Computed values

PdF3⁻(g) → PdF2⁻(g) + F(g) / ωB97M-V//ωB97X-D3(BJ) (remark: not checked against measurements) / dissociation energy at 0 K 3.01 eV
gas-phase dissociation BH2(OMe)⁺ → BH(OMe)⁺ + H / ωB97M-V//ωB97X-D3(BJ) (remark: not checked against measurements) / dissociation energy at 0 K 0.40 eV
TiClBr⁺ formation from gaseous TiClBr2⁺ by neutral loss of Br / ωB97M-V//ωB97X-D3(BJ) (remark: not checked against measurements; unsure, as CCSD(T) disagrees) / dissociation energy at 0 K 2.69 eV
the gas-phase dissociation HOCO⁻ → C(OH) + O⁻, parent molecule: hydroxyformyl radical / ωB97M-V//ωB97X-D3(BJ) (remark: not checked against measurements) / dissociation energy at 0 K 6.61 eV
unimolecular decomposition SiCl2(NH2)2⁻ → Cl⁻ + SiCl(NH2)2 in vacuum / ωB97M-V//ωB97X-D3(BJ) (remark: not checked against measurements; the ion is at best metastable) / dissociation energy at 0 K 1.24 eV
gas-phase dissociation AsH2(OMe)⁺ → AsH(OMe) + H⁺ / ωB97M-V//ωB97X-D3(BJ) (remark: not checked against measurements) / dissociation energy at 0 K 7.23 eV
Hf(OH)3⁺ formation from gaseous HfF(OH)3⁺ by neutral loss of F / ωB97M-V//ωB97X-D3(BJ) (remark: not checked against measurements) / dissociation energy at 0 K 2.38 eV
the gas-phase dissociation NbO⁻ → Nb + O⁻ / ωB97M-V//ωB97X-D3(BJ) (remark: not checked against measurements; unsure, as CCSD(T) disagrees) / dissociation energy at 0 K 7.06 eV
the gas-phase dissociation Si(CF3)Cl3⁺ → SiCl3⁺ + CF3 / ωB97M-V//ωB97X-D3(BJ) (remark: not checked against measurements) / dissociation energy at 0 K 0.63 eV
FeCl(CO)3⁻(g) → Fe(CO)3⁻(g) + Cl(g) / ωB97M-V//ωB97X-D3(BJ) (remark: not checked against measurements; a ground state's spin is unsure) / dissociation energy at 0 K 4.79 eV
WCl4Br⁻(g) → WCl4⁻(g) + Br(g) / ωB97M-V//ωB97X-D3(BJ) (remark: not checked against measurements; far from the other functionals) / dissociation energy at 0 K 3.26 eV
CHF2CHF2⁺ → H⁺ + CHF2CF2 in the gas phase, parent molecule: 1,1,2,2-tetrafluoroethane / ωB97M-V//ωB97X-D3(BJ) (remark: not checked against measurements) / dissociation energy at 0 K 6.42 eV
the gas-phase dissociation GeCl4(NH3)⁺ (in loosely held pieces) → GeCl4⁺ + NH3 / ωB97M-V//ωB97X-D3(BJ) (remark: not checked against measurements; DFT may falsely share the charge between the ion's pieces) / dissociation energy at 0 K 1.94 eV
the gas-phase dissociation SiHFClBr⁺ → SiHFCl⁺ + Br / ωB97M-V//ωB97X-D3(BJ) (remark: not checked against measurements) / dissociation energy at 0 K 1.09 eV
gas-phase dissociation Nb(O)Me2⁻ → NbMe2 + O⁻ / ωB97M-V//ωB97X-D3(BJ) (remark: not checked against measurements; a ground state's spin is unsure) / dissociation energy at 0 K 7.23 eV
gas-phase dissociation Mo(iPrCp)H2⁺ (rearranged) → Mo(iPrCp)H + H⁺ / ωB97M-V//ωB97X-D3(BJ) (remark: not checked against measurements; a ground state's spin is unsure) / dissociation energy at 0 K 9.96 eV